compound; symmetry; method; VB1–VB2 splitting in the spin channel of the VBM [eV]
O8P2SnW; C2/m, #12; r²SCAN+U; 0.29
Br6FLi4V; Cm, #8; r²SCAN+U+rVV10; 0.03